formula & symmetry & case & functional & remark & result \\
\hline
a-In–Ga–Zn–O with cation ratio In:Ga:Zn = 1:4:1 & - & Ga atom (bonded to 4 O; 3.88 Å from the defect) at interstitial H (charge +1; as a hydroxyl; nearest metals In at 2.5 Å, In at 2.7 Å, Ga at 3.0 Å, In at 3.2 Å and In at 3.3 Å) & HSE06 on r2SCAN geometries & such values missed their lab check; a learned potential made the glass & nuclear quadrupole coupling constant C_Q of ⁷¹Ga -19.0 MHz \\
monoclinic tungstia & P2$_{1}$/c, no. 14 & Mo$_{W}$ defect & DD-RSH-CAM & the carriers may be the host's own; a charge may not be stable; a further charge may be stable & highest stable charge state 2 e \\
substitutional fluorine impurity (F_O) in amorphous Ga$_{2}$O$_{3}$ & - & E$_{F}$ = E$_{C}$, with ½F$_{2}$ and ½O$_{2}$ as reference states & HISS & a learned potential made the glass; not checked against measurements & SD of E$_{form}$ over sites (charge state +1) 0.41 eV; SD of E$_{form}$ over sites (charge state -1) 0.37 eV \\
a-In–Ga–Zn–O with cation ratio In:Ga:Zn = 2:3:1 & - & Ga atom (neighbours O at 1.81, 1.81 and 1.83 Å; nearest metal Ga at 3.12 Å; 1.88 Å from the defect) at an O vacancy holding one H (charge 0; as H on metal; the missing O was bonded to 1 In and 2 Ga; nearest metals Ga at 1.8 Å, Ga at 1.9 Å, In at 2.2 Å, Ga at 3.5 Å and Ga at 3.8 Å) & LAK on r2SCAN geometries & not checked against measurements; a learned potential made the glass; the isotropic part lacks core polarization; this form is never the stable one in HSE06 & isotropic ⁶⁹Ga hyperfine interaction A$_{iso}$ 342 MHz; principal value of A(⁶⁹Ga) with the smallest magnitude 306 MHz; ⁶⁹Ga hyperfine principal value (intermediate in magnitude) 307 MHz; gallium-69 principal hyperfine parameter A of largest magnitude 415 MHz \\
CHCCC* fragmentation step giving CHC* + C2* on an Mo(321) slab & - & - & rev-vdW-DF2 & not checked against measurements & ΔE$_{rxn}$ (species adsorbed separately) -0.75 eV \\
Si-Cl scission by OH⁻ (aq., SiH(SiH$_{3}$)$_{2}$-Cl cluster for post-halogen-etch Si) & - & 1 M etchant, +3 explicit H2O, direct reaction, no adduct formed & ωB97M-V/C-PCM//B3LYP-D4 & this method missed its lab check; no saddle was found, so a constrained structure stands in for it; in ωB97M-V/SMD it lies below a neighboring minimum, so is no barrier from that side & activation free energy with respect to the isolated reactants at 25 °C (Si–Cl scission with Si–O formation and H transfer) 39.2 kJ/mol \\
the gas-phase dissociative electron attachment e⁻ + Si(OMe)(OEt) → Si(OEt)⁻ + OCH3 & - & - & PBE0-D3(BJ)//ωB97X-D3(BJ) & not checked against measurements & thermodynamic energy threshold E$_{thr}$ at 0 K 3.96 eV \\
potassium–barium neutral-atom pair in isolation & - & most stable electronic state found, E = 0 for the dissociated atoms & scalar-relativistic PBE0 & not checked against measurements & interaction energy at a separation of 2 Å 7.966 eV; interaction energy at a separation of 2.2 Å 4.531 eV; interaction energy at a separation of 2.4 Å 2.695 eV; interaction energy at a separation of 2.6 Å 1.692 eV; interaction energy at a separation of 2.8 Å 1.098 eV; interaction energy at a separation of 3 Å 0.709 eV \\
bare Ir(111) slab & - & surface Ir atom (bonded to 9 Ir, and to C and Co of the adsorbate; 0.2 Å above the adsorbate-free surface's top heavy atom) beside intact adsorbed CoCp2, θ = 0.98 nm⁻² & PBEsol ΔSCF on r2SCAN+rVV10 geometries & its lab check passed, but had no case like this; partly dissociated, with a bond stretched by over 18% & binding energy of the Ir 4f7/2 photoemission line (zero at the Fermi level, calibrated using one measured line) 60.54 eV; Ir 4f7/2 binding energy shift relative to the substrate peak -0.27 eV \\
Si$_{0.5}$Ge$_{0.5}$(100)-(2×1), with one Cl on each dimer atom & - & etch step H(g) → H (on its neighbour Si), with the surface's Ge-Si parted (the first reaction of H• near the Ge-Si dimer bond of (*Si)2(*SiCl)GeCl), one Si at the site coordinated before the step to Cl at 2.04 Å and Ge at 2.38, 2.39 and 2.46 Å, 1.22 nm² simulation cell & r2SCAN+rVV10 & its electronic state is in doubt; one random arrangement of the alloy & ΔZPE of reaction (separated reactants → product) 0.21 eV \\
oxygen-doped wurtzite AlN (6.25% of the anion sites) with 2.08% compensating cation vacancies & - & Al$_{47}$N$_{45}$O$_{3}$ cell, film with (0001) orientation at -3% equibiaxial strain & r2SCAN+rVV10 & - & cell volume divided by the number of cation sites 19.79 Å^3; c/a axial ratio 1.675; mean u parameter 0.3740; average in-plane normal stress, (σ$_{1}$ + σ$_{2}$)/2, tension positive -15.7 GPa \\
CH$_{3}$C(CH)(CH$_{3}$)N* dissociation to CH$_{3}$C(CH)CH$_{3}$* + N* over the hexagonal MoSi$_{2}$(10$\bar{1}$1) surface with Si termination & - & - & optB88-vdW//rev-vdW-DF2 & the same calculation in rev-vdW-DF2 missed its lab check & E$_{a}$ from the adsorbed reactant 0.79 eV \\
silicon vacancy close to the Si(110)/SiO$_{2}$ interface & - & depth 1.0 Å in Si (interface 1), 1 O + 3 Si coordination & HSE & one site in one model; this method missed its lab check & isotropic HFCC (29Si) of the atom with the largest spin population, charge state -1 -615.4 MHz \\
bare Si(100), with buckled dimers (p(2×2)) & - & C atom (bonded to 3 F and C; one of 2 alike) of intact adsorbed hexafluoroacetylacetone (enol), coverage 0.85 per nm² & PBEsol ΔSCF on r2SCAN+rVV10 geometries & its lab check passed, but had no case like this; less sure, as electrons probably drifted into a level that the hole pulls down & E$_{B}$(C 1s) (adsorbate-free surface E$_{vac}$ = 0, calibrated to one experimental line) 296.96 eV \\
4H-SiC(0001):H (one Si–H bond per topmost Si) & - & reaction Si-H* + RuCp2 → Si-Ru(C5H5)* + CpH (RuCp2 = bis(cyclopentadienyl)ruthenium), surface cell area 0.98 nm² & ωB97M-V//r2SCAN+rVV10 & not checked against measurements; on the hexagonally stacked one of this polytype's two terraces & ΔE$_{rxn}$ (separated reactants → separated products) 1.70 eV \\
interstitial H in amorphous InGaZnO4 (cooled at 270 K/ps) & - & mean over samples & r²SCAN & a learned potential made the glass; not checked against measurements; the RPA puts such levels lower in energy & E$_{CBM}$ − ε(+1/-1) for the lowest-energy site at each q (hydride only at q = -1) -0.99 eV \\
gas-phase ligand-exchange reaction InCl$_{3}$ + SiH$_{2}$Cl$_{2}$ → InHCl$_{2}$ + SiHCl$_{3}$ & - & - & r2SCAN-D4//ωB97X-D3(BJ) & not checked against measurements & 298 K reaction enthalpy -8.0 kJ/mol \\
Zr-for-S substitution in a freestanding 1T-phase ZrS$_{2}$ monolayer & - & - & rev-vdW-DF2 & depends on the cell's size; a carrier spreads over the cell; the same atoms are lower as another defect; not checked against measurements & formation energy when neutral (from hcp Zr and α-S) 3.70 eV; E^f(q = 0) at the Zr-rich limit 1.35 eV; E^f(q = 0) at the S-rich limit 8.40 eV \\
the second transition state in the aqueous cleavage of the P-O bond of PO(OH)2-OSi(OH)3 (a cluster model of phosphosilicate glass) by water & - & 3 further explicit waters, in pure water, associative path; at this point: H transfer & B3LYP-D4/C-PCM & - & P–O_LG distance (LG: leaving group) 1.771 Å; magnitude of the unstable-mode frequency 597 cm⁻¹ \\
tetragonal GaIr$_{5}$Mg$_{2}$B$_{2}$ & P4/mbm, no. 127 & r2SCAN lattice parameters and atomic positions & GGA-PBEsol & - & product of bulk resistivity and electron mean free path for current along a, with constant mean free path 21.0 ×10⁻¹⁶ Ω m²; ρ₀λ product along c (constant mean free path approximation) 10.7 ×10⁻¹⁶ Ω m²; ratio λ/⟨σ⟩ of mean free path to direction-averaged conductivity (constant λ) 15.9 ×10⁻¹⁶ Ω m² \\
reaction N2* → 2 N* on Si-terminated ZrSi2(021) (axes c < a < b) & - & - & RPBE//rev-vdW-DF2 & - & E$_{a}$ from the adsorbed reactant 1.41 eV; transition-state energy referenced to the vapor-phase reactant 1.44 eV \\
amorphous Si2N2O with 1.7 NH2, 3.4 OH and 3.4 NH per nm² & - & reaction O-H* + Ge2H6 → O-GeH3* + GeH4, 1.18 nm² cell, gas at 10 Pa & transition-state theory on HSE06-D3(BJ)//r2SCAN+rVV10 & r2SCAN+rVV10 missed its lab check on sticking probabilities; a lower path may exist; its edge-sharing tetrahedra may be unusually reactive; one patch of a glass that a learned potential made; the saddle may be that of another motion; the slab has a lower form; with estimated vibrations & log10 of net reaction events per site per second at 150 °C, disregarding competing reactions -14.9; log10 of net reaction events per site per second at 250 °C, disregarding competing reactions -12.1; log10 of net reaction events per site per second at 350 °C, disregarding competing reactions -10.2; log10 of net reaction events per site per second at 450 °C, disregarding competing reactions -8.8 \\
amorphous Si$_{44}$N$_{62}$H$_{26}$ (a model of SiN:H at 20 at.% H concentration) & - & one Xe atom, most favorable site in one cell, center to nearest glass atom 3.12 Å before insertion, shortest contact after insertion 3.12 Å for Xe–H & PBE0-D3(BJ) on r2SCAN+rVV10 geometries & not checked against measurements; the glass is a bond-switching model & ΔE$_{sol}$ (free gas → dissolved state, negative if exothermic) -0.58 eV \\
thermal atomic layer deposition of ruthenium on Ru(0001) from Ru(C$_{6}$H$_{6}$)(1,3-cyclohexadiene) followed by O$_{2}$ and then H$_{2}$ & - & doses: 10 Pa for 2 s then 100 Pa for 10 s then 100 Pa for 10 s, with 5 s purges, chd: 1,3-cyclohexadiene & a mean-field microkinetic model on optB88-vdW//rev-vdW-DF2 (worse than guessing on published processes) & this model missed its lab check; depends on steps whose barriers are unknown; the model has no sink for the precursor's carbon, so any that stays limits growth & onset temperature of the ALD window in a scan from 50 to 400 °C 175 °C \\
one Nb atom on a freestanding ML h-BN membrane with a single N-site vacancy (V_N) & - & - & r2SCAN+rVV10 & this method missed its lab check & transition-state energy for penetration relative to the free atom -1.11 eV; energy at the through-sheet saddle point with respect to bulk niobium 5.65 eV; ΔE$_{TS}$ for passing through the sheet (ref. adatom on pristine sheet) -0.18 eV \\
a-GaZnO (Ga:Zn = 2:1) & - & O atom (bonded to 3 Ga; 2.88 Å from the defect) at an O vacancy holding one H (charge +1; as H on metal; the missing O was bonded to 2 Ga and 2 Zn; nearest metals Ga at 1.8 Å, Zn at 2.1 Å, Ga at 2.4 Å, Zn at 2.6 Å and Ga at 3.4 Å) & r²SCAN & such values missed their lab check; a learned potential made the glass & nuclear quadrupole coupling constant C_Q of ¹⁷O 6.12 MHz; asymmetry parameter of the nuclear quadrupole interaction 0.37 \\
bare Co(0001) slab & - & surface Co atom (bonded to 9 Co, and to 2 C of the adsorbate; 0.1 Å above the adsorbate-free surface's top heavy atom) beside intact adsorbed aniline, θ = 1.19 nm⁻² & PBEsol ΔSCF on r2SCAN+rVV10 geometries & its lab check passed, but had no case like this; its calibration, in a metal, may not carry over; about the mean of a spin-split line & binding energy of the Co 2p3/2 photoemission line (zero at the Fermi level, calibrated using one measured line) 778.21 eV \\
Si-substituted wurtzite Al$_{0.67}$Sc$_{0.33}$N (cation-site fraction 12.5%) with compensating cation vacancies (cation-site fraction 4.17%) & - & fully relaxed Al$_{24}$Sc$_{16}$Si$_{6}$N$_{48}$ supercell, one special quasi-random structure & r²SCAN & - & longitudinal bulk acoustic wave velocity along the c axis, open circuit 8.89 km s⁻¹ \\
the reaction CH2OH* → CHOH* + H* on W(110) & - & - & optB88-vdW//rev-vdW-DF2 & the same calculation in rev-vdW-DF2 missed its lab check & E$_{a}$ from the adsorbed reactant 0.53 eV \\
a-In–Ga–Zn–O with cation ratio In:Ga:Zn = 5:1:3 & - & Zn atom (bonded to 4 O; to 5 O without the defect; 2.05 Å from the defect) at an O vacancy (charge +2; the missing O was bonded to 2 In and 1 Zn; nearest metals Zn at 2.0 Å, In at 2.4 Å, In at 2.5 Å, In at 3.4 Å and In at 3.5 Å) & HSE06 on r2SCAN geometries & such values missed their lab check; a learned potential made the glass & QCC C_Q for Zn-67 -19.8 MHz \\
loss of one F atom from adsorbed AlClF$_{2}$ to the Al/Co-terminated CoAl(110) surface, leaving AlClF* and F* & - & - & optB88-vdW//rev-vdW-DF2 & the same calculation in rev-vdW-DF2 missed its lab check & E$_{a}$ from the adsorbed reactant 0.72 eV; transition-state energy referenced to the vapor-phase reactant -1.29 eV \\
gas-phase dissociative electron attachment e⁻ + nBuSH → CH2CH2SH⁻ (as loosely held pieces) + C2H5 & - & parent molecule: 1-butanethiol & PBE0-D3(BJ)//ωB97X-D3(BJ) & not checked against measurements & thermodynamic energy threshold E$_{thr}$ at 0 K 1.76 eV \\